Calculated properties

With DFT-r2SCAN, we obtain for CdHgZn2S4 (space group P-42m) (remark: doubtful) a κl,avg (300 K) of 3.435 W m⁻¹ K⁻¹, a κL (⊥ c, 300 K) of 3.798 W m⁻¹ K⁻¹, a κL along the c axis at 300 K of 2.709 W m⁻¹ K⁻¹ and an isotropic average of the lattice thermal conductivity tensor at 300 K in the absence of isotopic disorder of 3.540 W m⁻¹ K⁻¹.
Calculations on W2NbIr (space group P4_2/mmc) with DFT-PBEsol yield a second-order elastic constant C33 of 549.1 GPa, a second-order elastic constant C44 of 92.30 GPa, a Voigt-Reuss-Hill Poisson ratio ν_VRH of 0.312, a longitudinal acoustic velocity (polycrystalline average) of 5.255 km/s, a polycrystalline transverse sound velocity of 2.745 km/s and a Debye characteristic temperature from elastic data of 364.8 K.
Calculations on Pb2Te5 (space group C2/m) with DFT-HSE06 yield a calculated minimum direct band gap of 1.205 eV.
With DFT-HSE06, we obtain for Rb2K3AgO2Te (space group Pmm2) an excess enthalpy over a mechanical mixture of P4/mmm Rb5AgO2Te and P4/mmm K5AgO2Te of 3.366 meV per atom.
With DFT-HSE06, we obtain for Li2NbPO6 (space group R-3) a D_calc of 4.422 g cm⁻³, a mean nearest-neighbour distance of 1.786 angstrom, a unit cell dimension a of 4.936 angstrom, a c of 12.48 angstrom and a mean P-site bond distance (CN = 6) of 1.699 angstrom.
With DFT (LDA), we obtain for BaSrAu4O4 (space group I-4m2) a ΔHf of -1.2 eV per atom.
With DFT-r2SCAN, we obtain for LiCu2VSe3S (space group Cm) (remark: doubtful) a directionally averaged hole effective mass (harmonic mean) of 0.747 mₑ.
Calculations on MoRuIrO6 (space group P3m1) (+0.5% biaxial strain in the (0001) plane) with PBEsol+U yield a D(E) averaged from about 0.2 eV below to about 0.2 eV above EF of 0.254 states/eV per atom, a near-EF spin polarization of 3.42 % and a maximum local spin moment of 1.885 Bohr magnetons.